φ-In<sub>2</sub>Ag, Cu<sub>Ag</sub> defect, on 1 of 8 sublattice sites / r²SCAN / average nearest-neighbor distance at the 10-coordinate dopant site 2.853 Å / lattice volume change on a per-atom basis -1.596 %
TlSe-type InTe, Ca<sub>In</sub> defect (10-fold site), on 1 of 16 sublattice sites / r²SCAN (remark: doubtful: the cell's symmetry or starting geometry may have kept it from a lower structure) / average nearest-neighbor distance at the 10-coordinate dopant site 3.567 Å
Pt<sub>2</sub>Ge (space group P31m), Sb<sub>Pt</sub> defect (10-fold site), on 1 of 18 sublattice sites / r²SCAN / average nearest-neighbor distance at the 10-coordinate dopant site 2.959 Å / lattice volume change on a per-atom basis 5.814 %
C40 CrSi<sub>2</sub> (space group P6<sub>2</sub>22), S<sub>Cr</sub> defect, on 1 of 9 sublattice sites / r²SCAN (remark: doubtful: the cells may differ in a second way, such as a distortion that only some of them made, so their differences needn't come from the stated change) / average nearest-neighbor distance at the 10-coordinate dopant site 2.596 Å
BiNa<sub>2</sub>Cs (space group P-3m1), Te<sub>Bi</sub> defect, on 1 of 8 sublattice sites / r²SCAN / average nearest-neighbor distance at the 10-coordinate dopant site 3.570 Å / lattice volume change on a per-atom basis 27.58 %
ScPdSn (space group P-62c), Cd substituting for Pd (10-fold site), 1 in 12 / r²SCAN / average nearest-neighbor distance at the 10-coordinate dopant site 2.998 Å / lattice volume change on a per-atom basis 1.291 %
β-MoSi<sub>2</sub> (space group P6<sub>2</sub>22), Ge<sub>Mo</sub> defect, on 1 of 9 sublattice sites / r²SCAN (remark: doubtful: the result may have an error that comes from the set-up or the analysis) / average nearest-neighbor distance at the 10-coordinate dopant site 2.672 Å
tetragonal AlPt<sub>3</sub> (space group P4/mbm), Sb<sub>Al</sub> defect, on 1 of 8 sublattice sites / r²SCAN (remark: doubtful: the cells may differ in a second way, such as a distortion that only some of them made, so their differences needn't come from the stated change) / average nearest-neighbor distance at the 10-coordinate dopant site 2.786 Å
ZnBaP<sub>2</sub>O<sub>7</sub> (space group P-1), Lu<sub>Ba</sub> defect, on 1 of 4 sublattice sites / r²SCAN / average nearest-neighbor distance at the 10-coordinate dopant site 2.601 Å / lattice volume change on a per-atom basis -3.255 %
IrGa4Al (space group I4/mcm), Ag substituting for Ir, 25% Ag / r²SCAN / average nearest-neighbor distance at the 10-coordinate dopant site 2.711 Å / lattice volume change on a per-atom basis 1.474 %
Al<sub>8</sub>Mn<sub>4</sub>Ca (space group I4/mmm), Ni<sub>Mn</sub> defect, 25% Ni doping / r²SCAN (remark: doubtful: the cells may be in different spin or electronic states, so their differences needn't come from the stated change) / average nearest-neighbor distance at the 10-coordinate dopant site 2.598 Å
TlSe-type InGaTe2 (space group I4/mcm), P substituting for In, 1 in 8 / r²SCAN (remark: doubtful: the cell's symmetry or starting geometry may have kept it from a lower structure) / average nearest-neighbor distance at the 10-coordinate dopant site 3.417 Å / lattice volume change on a per-atom basis -1.881 %